Task: estimate the PBEsol on HSE06 geometries result for a Mn atom occupying a B lattice site in zincblende boron nitride (charge +2, spin 1, about Td symmetry, nucleus: N with 3 B at 1.58 Å and 1 Mn at 1.73 Å, 1.73 Å from the atom with the most spin, mean of 4 alike).
Answer: isotropic ¹⁴N hyperfine coupling a -2.10 MHz, axial ¹⁴N hyperfine coupling b (A∥ = a + 2b) -1.28 MHz, quadrupole coupling eQVzz/h of ¹⁴N 0.68 MHz and net spin on the atom (in its Voronoi cell) 0.006 electrons

Task: estimate the r2SCAN result for Ga at the coincidence interface of Cu(111) with N-terminated TiN(111) (substituting on the most compressed Cu site, one solute atom per 0.66 nm², matched at 4:3 surface cells, rotated by 30°, TiN strained by -2.4% and -2.4%) (remark: not checked against measurements; an idealized interface, with no sites tried inside the TiN).
Answer: segregation energy from a substitutional site in bulk Cu (negative if bound) 0.13 eV

Task: estimate the harmonic transition-state theory on rev-vdW-DF2 result for the reaction Al(CH3)3* → Al(CH3)2* + CH3* on Al-terminated γ-TiAl(110) precovered with 3.7 CH3CH(CH3)O per nm² (slab area 1.37 × 10⁻¹⁴ cm² per cell) (remark: this method missed its lab check on clean surfaces' barriers; an adsorbed state may be short-lived; it may split as it lands; the layer rearranges into a higher form than its reference, and a lower one may exist; the search may have missed a lower arrangement of the layer; the barrier may be far too high, as the top wasn't joined to the reactant; no saddle, as the path falls straight to the products).
Answer: log10 of the forward rate constant in s⁻¹ (200 °C) 4.0, log10 of the forward rate constant in s⁻¹ (300 °C) 5.0 and log10 of the forward rate constant in s⁻¹ (400 °C) 5.7

Task: estimate the r2SCAN result for a Ga atom (bonded to 4 O; to 5 O without the defect; 2.22 Å from the defect) at an O vacancy (charge +2; the missing O was bonded to 2 In and 2 Ga; nearest metals Ga at 1.7 Å, Ga at 2.2 Å, In at 2.5 Å, In at 2.9 Å and Ga at 3.1 Å) in amorphous InGaO_x (In/Ga = 1/5) (remark: not checked against measurements; a learned potential made the glass; includes a lasting rearrangement of the glass; without the cell's charged background, about 0.2 eV higher per unit of positive charge; with the core hole its sign may differ).
Answer: initial-state Ga 1s binding-energy shift (relative to its element's mean in the defect-free film) 0.58 eV and initial-state Ga 1s binding-energy shift (relative to the same atom without the defect) 0.32 eV

Q: What does r2SCAN give for a defect pair of a La atom occupying a Zr lattice site and a Ge atom occupying a Zr lattice site in monoclinic zirconium dioxide (charge -1, atom: Ge with 6 O at 1.83 to 2.04 Å, part of the defect)?
A: The Bader charge of Ge (ground state) is 2.49 e.

Task: estimate the r2SCAN result for an O atom (bonded to 4 In; 2.72 Å from the defect) at interstitial H (charge -1; as H on metal; nearest metals Ga at 1.8 Å, In at 1.9 Å, Zn at 3.0 Å, In at 3.4 Å and In at 3.4 Å) in a-InGaZnO (In:Ga:Zn = 3:1:1) (remark: such values missed their lab check; a learned potential made the glass; usually not the lowest form at this charge).
Answer: quadrupole coupling C_Q of ¹⁷O 2.41 MHz and field-gradient asymmetry η 0.20

Task: estimate the rev-vdW-DF2//r²SCAN+rVV10 result for the etch step (*F)(*O)2(*OH)GaF2 → the surface without it + GaF3(g) (GaF3 leaving; once the site has reacted with 3 HF) on bare (010) surface of β-Ga2O3 (simulation box with 1.37 nm² in-plane area) (remark: not checked against measurements; it's only for a move to another site; the surface is metastable, as it has a lower form).
Answer: reaction energy (to the adsorbed products, before desorption) 0.66 eV

Task: estimate the r²SCAN+rVV10 result for a 3-atom Ni cluster on TiN(111), with a full layer of F in the places of the next N (unreacted with the surface) (remark: this method missed its lab check; rests on an intact structure that is metastable against reacting with the surface; an idealized termination).
Answer: energy of the heaped or upright form less the flat-lying form -0.02 eV

Task: estimate the ωB97X-D3(BJ) result for the protonolysis reaction Hf(OH)3Cl(g) + H2O(g) → Hf(OH)4(g) + HCl(g).
Answer: reaction entropy at 298 K and 1 bar 9.4 J/(mol K) and zero-point contribution to the reaction enthalpy -12.2 kJ/mol

Task: estimate the harmonic transition-state theory on r²SCAN+rVV10//rev-vdW-DF2 result for the reaction TiCpCl3* → TiCl3* + (Cp)* on Si-terminated C54-TiSi2(111) precovered with 17.6 Ti per nm² (1.36 nm² cell) (remark: the same calculation in rev-vdW-DF2 missed its lab check on clean surfaces' barriers; may include the slab's own magnetism; DFT didn't follow the whole path; may be too fast, as any rise to the separated fragments isn't counted).
Answer: log10 of the reaction probability per collision from the gas (300 °C) 0.0

Task: estimate the r2SCAN result for a Ga atom (neighbours O at 1.81, 1.82, 1.86 and 1.89 Å; nearest metal Zn at 2.92 Å; 2.44 Å from the defect) at interstitial H (charge +1; as a hydroxyl; nearest metals Ga at 2.4 Å, In at 2.7 Å, Ga at 3.0 Å, Zn at 3.1 Å and Ga at 3.4 Å) in a-InGaZnO (In:Ga:Zn = 1:4:1) (remark: such values missed their lab check; a learned potential made the glass).
Answer: quadrupole coupling C_Q of ⁷¹Ga 14.9 MHz and field-gradient asymmetry η 0.84

Task: estimate the HSE06 on r²SCAN geometries result for an In atom (bonded to 4 O; to 5 O without the defect; 1.85 Å from the defect) at an O vacancy with one H 2.6 Å away (charge -1; as H on metal; the missing O was bonded to 2 In and 1 Zn; the metals nearest to the vacant site are Zn at 1.7 Å, In at 1.7 Å, In at 1.9 Å, In at 3.2 Å and Zn at 3.7 Å) in amorphous In-Zn oxide (In:Zn = 1:2) (remark: such values missed their lab check, which had only other elements; a learned potential made the glass; metals trap two of the electrons, and in HSE06 such forms are almost never as stable as charge +1).
Answer: quadrupole coupling C_Q of ¹¹⁵In -139 MHz

Task: estimate the PBEsol result for lanthanum-doped Hf0.5Zr0.5O2, antipolar orthorhombic phase (Pbca), 12.5% of cation sites doped, 3.12% of oxygen sites vacant as compensation (in-plane lattice fixed to the polar phase's (111) plane at 0% biaxial strain, most stable orientation of this phase, one Hf14Zr14La4O62 special quasirandom structure) (remark: not checked against measurements).
Answer: computed band gap (counting any defect levels) 3.8 eV

Task: estimate the result of a mean-field microkinetic model on optB88-vdW//rev-vdW-DF2 (worse than guessing on published processes) for thermal NiCl2–Si2H6 ALD of NiSi onto a NiSi(010) slab terminated by both Ni and Si (axes b < a < c) (doses: 10 Pa for 2 s then 100 Pa for 10 s, with 5 s purges) (remark: this model missed its lab check; growth may be false or begin too cold, as the functionals may put it too far downhill; growth from the precursor alone may be false; some by-products' volatility is assumed; saturation is unsure, as dense layers rebuild the surface; unlimited, CVD-like growth from an endless supply of gas, off the film's composition; the amount may depend on the film's assumed reach).
Answer: net Ni growth per cycle (400 °C) 42 atoms/nm² and net Si growth per cycle (400 °C) 83 atoms/nm²

Task: estimate the HSE06 on r²SCAN geometries result for Zn2SnO4 (P4122) with W on 12.5% of the Sn sites (1.5×10²¹ cm⁻³) (periodic array of neutral dopants, at the undoped r2SCAN lattice, no spin-orbit coupling) (remark: this method missed its lab check; other states lie between the host-like edges).
Answer: computed change in the band gap on doping (between the host-like band edges) 0.147 eV

Task: estimate the HSE06 result for N on O's site next to interstitial Cu in α-Al2O3 (space group R-3c) (charge +1, spin 1/2, about C1 symmetry, nucleus: Cu with 1 N at 1.90 Å, 5 O at 1.96 to 2.05 Å and 2 Al at 2.22 to 2.25 Å, part of the defect and with the most spin).
Answer: net spin on the atom (in its Voronoi cell) 0.626 electrons, net s spin on the atom (in its PAW sphere) 0.011 electrons and net d spin on the atom (in its PAW sphere) 0.618 electrons

Task: estimate the r²SCAN on r²SCAN+rVV10 geometries result for an O atom (bonded to C, and to 2 Mo of the surface) of intact adsorbed HCHO on clean Mo(110) surface (surface concentration Γ = 0.89 nm⁻²).
Answer: Bader charge of O (ground state) -1.11 e, Bader charge of O (with the core hole, counting its charge) -0.74 e and adsorbate's gain of Bader electrons with the core hole (which overstates the charge transfer) 0.64

Q: What does r2SCAN give for a Re atom occupying an Al lattice site in wurtzite aluminum nitride (space group P63mc) (spin-polarized, total moment 0 μB at charge state +4 and 1 μB at charge state +3) (remark: an unsure charge correction; one charge would lose its carrier to a band; such energies were too low in their lab check)?
A: The vertical emission energy if radiative (electron capture at charge +4) is 4.53 eV and the vertical photoionization energy (hole release from charge +4) is 0.38 eV.

Q: What does HSE06 give for Si on Sb's site in stibnite Sb2S3 (space group Pnma) (on the 4c site with 5 S neighbours at a mean 2.70 Å, with the pure elements as reservoirs) (remark: not checked against measurements)?
A: The formation energy with Fermi level in mid gap is -0.41 eV, the most stable charge with Fermi level in mid gap is 1 e, the formation energy with Fermi level at valence band top (charge +1) is -1.32 eV and the formation energy with Fermi level at valence band top (charge -1) is 1.55 eV.

Task: estimate the optB88-vdW//rev-vdW-DF2 result for the reaction Ti(CH3NCH2)(N(CH3)2)* → Ti(N(CH3)2)* + CH3NCH2* on Si/Ti-terminated Ti5Si3(0001) (remark: this method puts whole depositions too far uphill; the program warned about an electronic state).
Answer: reaction energy (each species adsorbed separately) 0.48 eV

Task: estimate the RPBE//rev-vdW-DF2 result for Rh(acac)3* decomposition to Rh(CH3C(O)CHC(CH2)O)(acac)2* and H* over Rh(100) (acac: acetylacetonate).
Answer: energy of the transition state relative to the gas-phase reactant 1.30 eV

Q: What does r2SCAN give for a •N≡Ga3 dangling bond with an added F, near the interface of Si3N4 on polar-face Al0.25Ga0.75N (1.0 Å deep in Al0.25Ga0.75N, interface 2, N-face (000-1) Al0.25Ga0.75N/Si3N4) (remark: one site in one model; a lower structure may be missing; the passivant doesn't stay bonded at the defect; the defect moves or rebonds away from this site; a nearby site is lower; a lower state of another sort isn't counted; its depth differs with its charge; the same calculation in HSE06 missed its lab check)?
A: The transition level above valence band of Al0.25Ga0.75N (0/-1) is 0.47 eV.

Task: estimate the PBEsol on HSE06 geometries result for a defect pair of a substitutional Te dopant and a substitutional Al dopant in diamond cubic silicon (charge 0, spin 1/2, about C3v symmetry, nucleus: Si with 4 Si at 2.36 Å, 4.49 Å from the atom with the most spin, mean of 3 alike) (remark: the cell is far too small for this state).
Answer: net spin on the atom (in its Voronoi cell) 0.004 electrons

Task: estimate the r²SCAN+rVV10 result for a substrate-free HfO2 film with a thickness of 6 cation layers, cut parallel to the (001) plane of the polar Pca21 crystal (P along [001], 1×2 supercell, 2 each of OH⁻ on the (+) polar surface and H⁺ on the (−) polar surface, Hf-site doping with 2 Al plus 1 O vacancy per 52 Å² supercell, Al in cation layer 1 counted from the (−) surface) (remark: not checked against measurements).
Answer: mean change on doping in the bond vectors of cation layer 1 (counted from the polarization's positive face) 0.00 Å, mean change on doping in the bond vectors of cation layer 2 (counted from the polarization's positive face) 0.00 Å, mean change on doping in the bond vectors of cation layer 3 (counted from the polarization's positive face) 0.01 Å, mean change on doping in the bond vectors of cation layer 4 (counted from the polarization's positive face) 0.04 Å, mean change on doping in the bond vectors of cation layer 5 (counted from the polarization's positive face) 0.20 Å and mean change on doping in the bond vectors of cation layer 6 (counted from the polarization's positive face) 0.72 Å